With linear response in r2SCAN, we obtain for LiSn2Se3 (Cmcm) an electron-phonon coupling λ of 1.13.
With linear response in PBEsol, we obtain for SrPt3As (P4mm, no. 99) an electron-phonon coupling λ of 1.00.
With linear response in r2SCAN, we obtain for CuAl2-type CuIn2 an electron-phonon coupling λ of 0.54.
With linear response in PBEsol, we obtain for Ti2MoHg (Fm-3m, no. 225) an electron-phonon coupling λ of 0.35.